Formula & Space group & System & Functional & Remark & Ionization energy [eV] \\
\hline
rhombohedral Sc6ReO12 & R-3, rhombohedral & (11-20)-oriented surface, d_slab = 9.2 Å & DFT (r2SCAN) & - & 2.93 \\
hexagonal RbNiBr3 & P6_3/mmc, hexagonal & (11-20)-oriented surface, d_slab = 10.9 Å & DFT (PBEsol) & not the ground state & 5.06 \\
ZrTeS4 & - & point defect Se(S) (next to 2 Te and 1 Zr) in a sheet, 1-in-48 replacement & DFT (r2SCAN) & doubtful: the cells may differ in a second way, such as a distortion that only some of them made, so their differences needn't come from the stated change & 6.28 \\
trigonal RaAs2O6 & P-31m, trigonal & (10-11)-oriented surface, d_slab = 10.4 Å & optB86b-vdW & - & 6.70 \\
BiSbSeTe2 & R-3m & sheet, 3 layers & HSE06+D3(BJ) & doubtful & 5.16 \\
GeS2 & Fdd2 & (100) surface, 6.4 Å film & DFT (PBEsol) & - & 5.59 \\
scotlandite (PbSO3) & - & (010)-oriented surface, d_slab = 5.3 Å & revTPSS & - & 6.17 \\
orthorhombic CaTiO3 & - & (001)-oriented surface, d_slab = 5.3 Å & DFT (PBEsol) & - & 6.06 \\
monoclinic Sr2ZnPBi & P2_1/m, monoclinic & (010)-oriented surface, d_slab = 8.9 Å & N12 & - & 3.65 \\
cubic SrPo & Fm-3m, cubic & (001)-oriented surface, d_slab = 16.9 Å & DFT (PBEsol) & - & 4.36 \\
trigonal CsHgBiF6 & P312, trigonal & (11-20)-oriented surface, d_slab = 9.4 Å & hybrid DFT (HSE06) & - & 7.30 \\
HfSn2S3Se3 & - & point defect Sn(Se)^{0} (next to 2 Hf and 1 Sn) in a sheet, calculated in a cell of 27 atoms & hybrid DFT (HSE06) & doubtful & 5.48 \\
trigonal BaGaGeH & P3m1, trigonal & (11-20)-oriented surface, d_slab = 10.8 Å & hybrid DFT (HSE06) & - & 3.79 \\
rhombohedral Mg2Cd2S3Te & R3m, rhombohedral & (11-20)-oriented surface, d_slab = 10.5 Å & HSE12 & - & 6.19 \\
orthorhombic KPbF2Br & Cmcm, orthorhombic & (100)-oriented surface, d_slab = 11.9 Å & vdW-DF-cx & - & 6.03 \\
orthorhombic RbAuS2 & Cmcm, orthorhombic & (100)-oriented surface, d_slab = 14.2 Å & hybrid DFT (HSE06) & - & 4.97 \\